Within CCSD(T)//ωB97X-D3(BJ), the gas-phase dissociative electron attachment e⁻ + Si2H4 → Si2H3⁻ + H (parent molecule: disilene) (remark: not checked against measurements) is found to have a minimum energy thermochemically required for the reaction at 0 K of 1.18 eV.

Within r2SCAN ΔSCF on r2SCAN+rVV10 geometries, a surface O atom (bonded to 2 Hf, and to C of the adsorbate; level with the adsorbate-free surface's top heavy atom) beside intact adsorbed Mo(CO)6 on bare monoclinic HfO2(-111) (coverage 0.76 per nm²) (remark: its lab check passed, but had no case like this) is found to have an O 1s binding energy (referenced to the vacuum level of the adsorbate-free surface, calibrated to one measured line) of 536.63 eV, an EB(O 1s) − EB(substrate O 1s) of 1.15 eV, an O 1s CLS in the initial-state approximation, relative to the substrate peak of 0.66 eV and a relaxation contribution to the O 1s chemical shift with respect to the substrate peak of 0.49 eV.

Within r2SCAN+rVV10, a C atom (bonded to 3 F and C) of intact adsorbed CF3COOH on pristine Rh(111) (coverage 1.01 × 10¹⁴ cm⁻²) is found to have a shortest C–F bond length of 1.34 angstrom, a C-F bond length (max) of 1.35 angstrom, a C-C bond distance of 1.54 angstrom and a z coordinate relative to the highest non-hydrogen atom of the slab without adsorbate of 3.1 angstrom.

Within r2SCAN ΔSCF on r2SCAN+rVV10 geometries, a C atom (in C6H17N2OZr; bonded to 2 H, N and C; one of 2 alike) of the adsorbed product of the step O-Zr(NEtMe)3* + H2O → O-Zr(NEtMe)2(OH)* + HNEtMe (earlier: Zr(NEtMe)4 binds at O-H and loses NEtMe as HNEtMe) on α-cristobalite SiO2(101) surface with 4.9 single silanol groups per nm² (coverage 0.61 × 10¹⁴ cm⁻²) (remark: its lab check passed, but had no case like this; the product may have lower forms) is found to have a C 1s binding energy (referenced to the vacuum level of the adsorbate-free surface, calibrated to one measured line) of 290.64 eV.

Within HSE06 on r2SCAN geometries, an O atom (of a hydroxyl; neighbours Ga at 1.86 Å (which has 4 O), In at 2.14 Å (5 O); H at 1.038 Å; 1.04 Å from the defect) at interstitial H (charge +1; as a hydroxyl; nearest metals Ga at 2.4 Å, In at 2.7 Å, Ga at 2.8 Å, In at 2.9 Å and In at 3.1 Å) in amorphous indium-gallium oxide (1:1 In:Ga) (remark: such values missed their lab check; a learned potential made the glass; includes a lasting rearrangement of the glass) is found to have an electric quadrupole coupling constant C_Q of the O-17 nucleus of 6.15 MHz and a quadrupole asymmetry parameter η of 0.06.

Within r2SCAN+rVV10, octafluorocyclobutane adsorbed on Ir(111), with a quarter layer of O in fcc hollows (2×2) (coverage 0.98 per nm², intact) (remark: not checked against measurements) is found to have an adsorbate binding energy Eb (more negative = stronger binding) of -0.50 eV.

Within detailed balance with unit sticking on rev-vdW-DF2, C2H6 adsorbed on Si-terminated C49-TiSi2(021) (axes a < c < b) (remark: this method missed its lab check on binding energies) is found to have a log10 of the desorption rate constant in s⁻¹ at 200 °C of 11.9, a log10 of the desorption rate constant in s⁻¹ at 300 °C of 12.1 and a log10 of the desorption rate constant in s⁻¹ at 400 °C of 12.2.

Within ωB97M(2)//PBE0-D3(BJ), the gas-phase reaction Bi(NEtMe)3 + NH3 → Bi(NH2)(NEtMe)2 + HNEtMe (remark: not checked against measurements) is found to have a reaction enthalpy ΔHr at T = 298 K of 6.9 kJ mol⁻¹.

The band of the antisymmetric Si-O stretch of O bonded to C and Si (mixed with the skeletal bend at Si bonded to C, two O and Si; one mode per cell) at the reacting site after the step Si-H* + Si(nPr)(OMe)3 → Si-Si(nPr)(OMe)2* + MeOH on (2×1)-reconstructed Si(100) surface with each dimer atom capped by a single H (supercell cross-section 1.2 nm²) was studied in rev-vdW-DF2 (remark: the product may have lower forms), where its mean bond length ⟨r⟩ of the stretching bonds equals 1.663 angstrom.

the reaction Ir(CO)(g) → Ir(g) + CO(g) was studied in ωB97M-V//ωB97X-D3(BJ) (remark: not checked against measurements), where its BDE(0 K) equals 2.48 eV.

Within optB88-vdW//r2SCAN+rVV10, the reaction Ru(EtCp)2 → Ru(EtCp)* + EtCp* (Ru(EtCp)2 = bis(ethylcyclopentadienyl)ruthenium) at a full inhibitor layer of aniline (bound by aniline → C6H6N* + ½ H2; 2.6 per nm²) on bare Mo(110) (1.54 nm² cell) (remark: not checked against measurements; from a constrained structure, not a true saddle; its electronic state is in doubt) is found to have an apparent barrier (transition state vs. separated reactants) of 5.76 eV, an ETS − EIS, with the adsorbed state as initial state (IS) of 6.65 eV and a ΔETS = ETS(with inhibitor) − ETS(without inhibitor), best site on each surface of 7.93 eV.

Within rev-vdW-DF2, cleavage of fluorine from surface-bound AlF3, with AlF2 and F both staying adsorbed, on RuAl(100) terminated by aluminum (remark: this method missed its lab check) is found to have an energy barrier for the surface reaction from the adsorbed initial state of 1.08 eV and a transition-state energy relative to the gas-phase reactant of -1.64 eV.

SiI3CH3 on Cu(111) was studied in optB88-vdW//rev-vdW-DF2 (remark: the same calculation in rev-vdW-DF2 missed its lab check), where its adsorption energy ΔE_ads (exothermic negative) equals -0.94 eV and its ΔEf [CH4(g)/SiH4(g)/HI(g)/H2(g) reference] equals -2.95 eV.

An O atom (of a hydroxyl; neighbours In at 2.18 Å (which has 6 O), In at 2.21 Å (6 O); H at 0.980 Å; 0.98 Å from the defect) at interstitial H (charge -1; as a hydroxyl; nearest metals In at 2.3 Å, Zn at 2.4 Å, In at 2.6 Å, In at 2.7 Å and In at 3.4 Å) in amorphous In-Ga-Zn oxide (In:Ga:Zn = 4:1:1) was studied in LAK ΔSCF on r2SCAN geometries (remark: a learned potential made the glass; it may ionize in a larger cell; metals trap two of the electrons, and in HSE06 such forms are almost never as stable as charge +1; includes a lasting rearrangement of the glass; without the cell's charged background, about 0.2 eV higher per unit of positive charge), where its O 1s BE shift vs. mean O BE of the defect-free film equals 1.00 eV.

Within r2SCAN+rVV10, free-standing h-BN monolayer with one B vacancy, the 3 atoms bordering it swapped for O, plus one Mg adatom (relaxed adsorption geometry) is found to have a Bader partial charge of magnesium of 0.08 e, a Hirshfeld-partitioned spin magnetization on Mg of 0.00 Bohr magnetons, a total spin moment of the cell of 0 Bohr magnetons and a d_min(Mg–O) of 3.40 angstrom.

the C6H6 adsorbate layer on the Si termination of hexagonal MoSi2(10-11) (cell cross-section 1.07 nm^2) was studied in r2SCAN+rVV10//rev-vdW-DF2 (remark: not checked against measurements), where its E_ads per adsorbate at 1.9 nm⁻² (average, negative = bound) equals -0.22 eV.

Within ωB97X-D3(BJ), the product adduct in the gas-phase ligand-exchange reaction of MoCl4 with AlH3 to give MoHCl3 and AlH2Cl (on the triplet surface) is found to have a ΔS(298 K, 1 bar) relative to separated reactants of -131.9 J/(mol K), an internuclear distance R(Mo–Al) of the additional bond between the two reactant fragments of 2.87 angstrom, a Mayer bond order of the extra molybdenum–aluminum bond connecting the two reactant fragments of 0.28, an internuclear distance R(Mo–H) of the additional bond between the two reactant fragments of 1.82 angstrom, a Mayer bond order of the extra molybdenum–hydrogen bond connecting the two reactant fragments of 0.46 and an internuclear distance R(Cl–Al) of the additional bond between the two reactant fragments of 2.26 angstrom.

the gas-phase DEA reaction BBr2(SH) + e⁻ → BBr(SH) + Br⁻ was studied in B2GP-PLYP-D3(BJ)//ωB97X-D3(BJ) (remark: not checked against measurements), where its minimum energy thermochemically required for the reaction at 0 K equals 0.95 eV.

N(O) substitutional point defect at the 180° domain wall with (010) wall plane in FE orthorhombic Pca2_1 HfO2 (with the tetragonal pattern reversed and the polar layers in register, which is locally Pbca, charge -1, defect at (0.25, 0.25, 0.25) of the non-polar parent's cell, 4-fold O site, one defect per 53 Å² of wall, wall moving with oxygen staying in its cation tetrahedron) was studied in PBEsol on r2SCAN+rVV10 geometries (remark: not checked against measurements), where its activation energy for motion of an equal area of pristine domain wall equals 1.937 eV.

gaseous TiCl2(NH2)⁺ (singlet, cation of: amidodichlorotitanium) was studied in ωB97X-D3(BJ), where its zero point energy (ZPE) equals 0.777 eV, its lowest normal-mode frequency (harmonic) equals 82 cm⁻¹ and its maximum harmonic vibrational wavenumber equals 3581 cm⁻¹.

Within r2SCAN+rVV10, a single Al adatom on Al(100) (remark: this method missed its lab check on metal adatoms) is found to have an atomic adsorption energy with respect to the isolated atom (negative means binding) of -3.198 eV.

GaAs (F-43m) with 6.25% of the As atoms replaced by Te (1.4×10²¹ cm⁻³) (periodic charge-neutral doping, pristine r2SCAN lattice constants, SOC not included) was studied in HSE06 on r2SCAN geometries (remark: not checked against measurements), where its undoped-host L-valley offset EL − Ec equals 0.414 eV and its change in L-valley energy upon doping, measured from the conduction band edge equals -0.030 eV.

the reaction ReCl(g) → Re(g) + Cl(g) was studied in r2SCAN-D4//ωB97X-D3(BJ) (remark: not checked against measurements; includes a large, rough spin-orbit shift; a ground state's spin is unsure), where its BDE(0 K) equals 3.64 eV.

the Si-terminated (112) slab of tetragonal WSi2 with N substituted at one Si site 0.5 Å below the surface (N moves off-site on relaxation) was studied in BEEF-vdW on rescaled rev-vdW-DF2 geometries (remark: the same calculation in rev-vdW-DF2 missed its lab check on pure metals), where its substitutional incorporation energy (N source: gaseous NH3 minus 3/2 H2, Si sink: crystalline Si) equals 1.87 eV and its segregation energy E_seg with respect to the same type of site at a depth of 4.4 Å (negative if this site is favoured) equals -2.36 eV.